Calculated properties

HSE03 gives the (112̄0) face of AlBN₂ (space group R3m, rhombohedral) (5.7 Å film) a theoretical bandgap energy of 3.34 eV.
LDA predicts that the (001) face of Co₂Cu (space group C2/m, monoclinic) (11.3 Å film) has an E_vac − EF of 4.67 eV.
HSE06 predicts that the (001) face of Sc₂AlN₃ (space group Cmcm, orthorhombic) (8.7 Å film) has a CBM depth below vacuum of 2.33 eV.
PBEsol predicts that P replacing O (P_O) (site 1 of 3) in MoSn₃O₈ (space group Cmmm, orthorhombic) (6.25% P) has an average DOS within approximately ±0.4 eV of the Fermi level of 0.231 states/eV per atom, a spin polarization near EF of 21.91 % and a total spin magnetic moment of the cell of 0.851 Bohr magnetons.
optB86b-vdW gives the (100) surface of IrO2 (space group P42/mnm) (4.5 Å film) an E_vac − EF of 6.17 eV.
r2SCAN gives a neutral vacant Li site (Va_Li) in a sheet of LiOH (24-atom cell) a total spin magnetic moment of the cell of 1 Bohr magnetons and a maximum local spin moment of 0.085 Bohr magnetons.
PBEsol predicts that CaPb₃ (space group Pm3̄m, cubic) has a theoretical bandgap energy of 0.00 eV. In experiments on CaPb3 (Pm-3m), the band gap is 0 eV (L1_2, a metal, no gap).
r2SCAN+SOC predicts that a (101) film of MoCo (about 8 Å thick ({111} on the underlying cubic axes), with Rh for the outermost Co) has an E_vac − EF of 5.16 eV.